First-principles data

formula  symmetry  system  theory  remark  result
CuLa2P2O  C2/m, monoclinic  (001) biaxial strain, ε∥ = -1.5%, ε⊥ = 0  r2SCAN  -  D(E) averaged from about 0.4 eV below to about 0.4 eV above EF 0.102 states/eV per atom; E(ε) − E(0) 7.712 meV/atom; average in-plane stress (tensile positive) -4.068 GPa
Zr4Pt7Ge6  Im-3m  -  SCAN  -  D(E) averaged from about 0.4 eV below to about 0.4 eV above EF 0.707 states/eV per atom
Hg2Au2Pb3Sb4  P-3m1, trigonal  -  MVS  doubtful: the average over energy may be far from the value at the Fermi level itself, and can even change the other way  D(E) averaged from about 0.4 eV below to about 0.4 eV above EF 0.235 states/eV per atom
Sn3In3Pd4  P2/m, monoclinic  -  r2SCAN  -  D(E) averaged from about 0.4 eV below to about 0.4 eV above EF 0.359 states/eV per atom; energy difference ΔE with respect to the P2/c ordered configuration -2.172 meV/atom
SnVW2S8  Imm2, orthorhombic  (010)-plane biaxial strain: -2.25%  HSE06+D3(BJ)  doubtful: the cells may be in different spin or electronic states, so their differences needn't come from the stated change  D(E) averaged from about 0.4 eV below to about 0.4 eV above EF 0.148 states/eV per atom; spin polarisation in the vicinity of the Fermi level 21.41 %; maximum local spin moment 1.399 Bohr magnetons
L12 Pd3Cr  -  -  r2SCAN  -  D(E) averaged from about 0.4 eV below to about 0.4 eV above EF 1.066 states/eV per atom; maximum local spin moment 3.518 Bohr magnetons
CaCoIn  Pnma  on the lattice of CaRhIn  r2SCAN  -  D(E) averaged from about 0.4 eV below to about 0.4 eV above EF 0.575 states/eV per atom; spin polarisation in the vicinity of the Fermi level -18.17 %; shear modulus (VRH average) 25.30 GPa; VRH-averaged elastic modulus E 66.11 GPa; maximum local spin moment 1.840 Bohr magnetons; νH 0.307
Sn2AsTeSe3  C2, monoclinic  -  vdW-DF-C09  -  D(E) averaged from about 0.4 eV below to about 0.4 eV above EF 0.338 states/eV per atom